Simulation summary

HfZr3Hg2 [P4mm] | optB88-vdW | mean atomic volume: 21.9 Å³/atom
FLaTe [P4/nmm, tetragonal] | DFT (r2SCAN) | C13: 55.25 GPa | C33: 87.21 GPa | C44: 42.01 GPa | isotropic Poisson ratio (VRH): 0.288 | longitudinal wave velocity of the polycrystalline aggregate: 4.211 km s⁻¹ | aggregate shear-wave velocity V_S: 2.298 km s⁻¹
Al3GaPSb3 [R3m, rhombohedral] | DFT (r2SCAN) | directionally averaged hole effective mass (harmonic mean): 0.216 m₀ | maximum zone-centre phonon frequency ω_max of the modelled cell: 369.1 cm-1 | formation energy referenced to the P-43m phases of Ga4Sb3P and Al4Sb3P: 2.597 meV/atom
NiSc2Zn3 [R-3m, rhombohedral] | hybrid DFT (HSE06) | density of states within about 0.2 eV of the Fermi energy: 0.457 states/eV per atom